Calculated properties

Task: estimate the DFT-PBEsol result for BaPbSn2O6 (P4/mmm) (shear strain of +3.6% between the [100] and [001] directions).
Answer: strain energy E_s 4.761 meV per atom and shear stress component 3.066 GPa

Task: estimate the DFT-PBEsol result for half-Heusler ScPdSb (+1.5% (110) biaxial strain).
Answer: strain energy E_s 5.326 meV per atom and average of the two in-plane principal stresses (tension taken as positive) 2.772 GPa

Q: What does MACE-MPA-0 (machine-learned potential) give for wurtzite gallium monoarsenide (P6_3mc) (shear strain of +4.5% between the [11-20] and [1-100] directions)?
A: The strain energy E_s is 4.549 meV per atom and the shear stress component is 1.362 GPa.

Task: estimate the PBE+D3(BJ) result for Td-tantalum iridium tetratelluride (-1% (001) biaxial strain).
Answer: strain energy E_s 2.451 meV per atom and average of the two in-plane principal stresses (tension taken as positive) -1.533 GPa